We ran TM on LaSc2In3Te6 (Cm, No. 8) (remark: doubtful: it includes the strain energy of another functional's geometry) and found that its energy relative to the composition-weighted average of ScInTe2 and LaInTe2 in their R3m forms is 13.79 meV per atom.